DFT results

| Crystal | Space group | Theory | Rigidity modulus [GPa] | Young's modulus (Y) [GPa] | Poisson ratio | Density ρ [g/cc] | Bulk modulus under hydrostatic loading [GPa] | Elastic anisotropy (universal index) |
|---|---|---|---|---|---|---|---|---|
| CrAgSrTe3 | P21/m, no. 11 | r²SCAN+rVV10 | 18.1 | 47.5 | 0.31 | 6.41 | 39.5 | 3.5 |
| SnRhSc2 | P4/mmm, no. 123 | r2SCAN meta-GGA | 34.0 | 91.3 | 0.34 | 6.59 | 97.4 | 0.34 |